Simulation summary

trigonal TiZrHfTe6 [P3m1], neutral Zr self-interstitial, 36-atom supercell, elemental reference states
functional: SOGGA11
remark: doubtful: it includes the strain energy of another functional's geometry
defect formation enthalpy ΔH_f: -2.0 eV

cubic GaPdY2 [Fm-3m], La replacing Y, 1-in-16 replacement
functional: hybrid DFT (HSE06)
mean density of states in a window of roughly ±0.4 eV centred on E_F: 0.495 states/eV per atom

rhombohedral Ga2ZnRuSc4 [R-3m], Ir replacing Ru, 1-in-4 replacement
functional: hybrid DFT (HSE06)
mean density of states in a window of roughly ±0.4 eV centred on E_F: 0.349 states/eV per atom

BZrN2Cl [I-4m2], (100) surface, 3.9 Å film
functional: HSE06@PBE
calculated smallest valence-to-conduction band gap at the same k-point: 4.229 eV

rock-salt TiN [Fm-3m], Sc substituting for Ti, 12.5% Sc
functional: mBEEF
mean density of states in a window of roughly ±0.4 eV centred on E_F: 0.402 states/eV per atom

Ta5Ru6Cu [Immm]
functional: hybrid DFT (HSE06)
mean density of states in a window of roughly ±0.4 eV centred on E_F: 0.485 states/eV per atom

Cu2ZnI4 [P-42m], neutral Cu interstitial, 28-atom cell, from the pure elements
functional: SevenNet-l3i5+D3(BJ) (machine-learned potential)
defect formation enthalpy ΔH_f: 0.9 eV

triclinic SbBO3 [P-1], isolated sheet, 4 layers thick
functional: DFT (LDA)
CBM depth below vacuum: 3.1 eV

trigonal Pt2Sn2TiSe10 [P3m1], Sb replacing Pt (site 1 of 2), 1-in-6 replacement
functional: MACE-MPA-0 (machine-learned potential)
remark: doubtful: it includes the strain energy of another functional's geometry
ΔE_sub: 0.7 eV

hexagonal Ti5Si3 [P63/mcm], vanadium replacing Ti (8-fold site), 1-in-30 replacement
functional: DFT (PBEsol)
mean density of states in a window of roughly ±0.4 eV centred on E_F: 0.692 states/eV per atom

Ga2Au2ScY, thin film exposing the (11-20) face, approx. thickness 9 Å, Ag instead of the outermost Au
functional: HISS+SOC
calculated band gap: 0.0 eV

rhombohedral Al8LaCa3 [R3m], neutral Al vacancy defect (site 2 of 4), 48-atom supercell, elemental reference states
functional: DFT (r2SCAN)
defect formation enthalpy ΔH_f: 1.5 eV

InAuLa, thin film exposing the (001) face, thickness t ≈ 12 Å (ordered-cell indices), Sr substitution at the outermost La sites
functional: PBEsol+D4
E_vac − E_F: 2.8 eV

tetragonal SnCaN2 [I-42d], neutral Ca self-interstitial, 32-atom supercell, elemental reference states
functional: r2SCAN+SOC
remark: doubtful: it includes the strain energy of another functional's geometry
defect formation enthalpy ΔH_f: 2.3 eV

AlCoVTi, thin film exposing the (110) face, approx. thickness 8 Å, Ga instead of the outermost Al
functional: DFT (PBEsol)
mean density of states in a window of roughly ±0.2 eV centred on E_F: 0.867 states/eV per atom
spin polarisation of the electronic states near the Fermi level: 27.42 %
largest on-site spin moment: 1.992 Bohr magnetons

monoclinic Ni2CoNaO6 [C2/m], (010) face, 12.5 Å thick layer
functional: LDA+U
largest on-site spin moment: 0.907 Bohr magnetons

Sn3S4Se2, isolated sheet
functional: DFT (r2SCAN)
remark: doubtful
IP: 6.7 eV

hexagonal GaMg2 [P-62m], Al replacing Mg (next to 6 Ga and 6 Mg), 1-in-24 replacement
functional: DFT (r2SCAN)
unit-cell parameter a: 5.432 Å
lattice parameter c: 4.653 Å
average nearest-neighbor distance at the 12-coordinate dopant site: 3.034 Å
relative change in volume per atom: -0.622 %

hexagonal TlYSSe [P63mc], (11-20) face, 4.0 Å thick layer
functional: TM
IP: 5.5 eV

Tl2HgSiSe4 [I-42m], neutral Hg vacancy, 32-atom cell, from the pure elements
functional: BEEF-vdW
remark: doubtful: it includes the strain energy of another functional's geometry
defect formation enthalpy ΔH_f: 1.5 eV

Ti3ZrO [Pm-3m]
functional: DFT (LDA)
calculated band gap: 0.0 eV

monoclinic Ti2LaKO6 [C2/m]
functional: DFT (r2SCAN)
unit-cell parameter a: 11.40 Å
lattice parameter b: 5.413 Å
lattice parameter c: 5.903 Å

orthorhombic Zn6MgO7 [Imm2], neutral O self-interstitial, 28-atom supercell, elemental reference states
functional: hybrid DFT (HSE06)
remark: doubtful: it includes the strain energy of another functional's geometry
defect formation enthalpy ΔH_f: 1.9 eV

RhCo2 [P4/nmm], (100) surface, 5.2 Å film
functional: DFT (PBEsol)
average nearest-neighbour interatomic distance: 2.373 Å
vertical distance between the film's topmost and bottommost nuclei: 3.751 Å
minimum distance between any two atoms: 2.283 Å

cubic TiZrBa2O6 [Fm-3m], La replacing Zr, 1-in-4 replacement
functional: N12
remark: doubtful: it includes the strain energy of another functional's geometry
ΔE_sub: 4.0 eV

hexagonal In2Pt4LaCa [P-6m2], (11-20) face, 11.5 Å thick layer
functional: DFT (PBEsol)
surface energy γ: 1.1 J m⁻²

hexagonal ScLuO3 [P63/mmc], (11-20) face, 5.3 Å thick layer
functional: DFT (PBEsol)
surface energy γ: 1.5 J m⁻²

hexagonal SnCoHf [P-62c]
functional: HISS
mean density of states in a window of roughly ±0.4 eV centred on E_F: 0.253 states/eV per atom

rhombohedral Zn2Au4YMg [R-3m], Sc replacing Y, 1-in-4 replacement
functional: DFT (PBEsol)
mean density of states in a window of roughly ±0.4 eV centred on E_F: 0.345 states/eV per atom

CaCu2Zn9 [P6/mmm], In substituting for Zn (8-fold site), 1 in 27
functional: DFT (PBEsol)
mean density of states in a window of roughly ±0.4 eV centred on E_F: 0.249 states/eV per atom

trigonal ordered Zr0.75Ti0.25As [P3m1], (11-20) face, 5.6 Å thick layer
functional: DFT (PBEsol)
surface energy γ: 1.6 J m⁻²

trigonal SnSrTeO6 [P312], Nb replacing Sn, 1-in-6 replacement
functional: DFT (PBEsol)
ΔE_sub: -2.6 eV